Simulation summary

bare (0001)-oriented ruthenium surface, C atom (bonded to 3 H and C) of intact adsorbed EtOH, adsorbed at a surface density of 0.99 × 10¹⁴ per cm² / RPBE ΔSCF on r2SCAN+rVV10 geometries (remark: not checked against measurements) / core-level C 1s binding-energy shift (relative to C bonded to 3 H and C in gaseous EtOH, after adding the adsorbate-free surface's work function): -1.17 eV
monoclinic HfO2, lead dopant on a hafnium site (PbHf) / r2SCAN with HSE06 band edges (remark: spin-orbit coupling matters here, and is left out; the host's gap may be too narrow; the carriers probably lie mostly on the host's atoms) / (0/2-) thermodynamic transition level above the valence band edge: 3.05 eV / (0/2-) thermodynamic transition level below the conduction band edge: 2.63 eV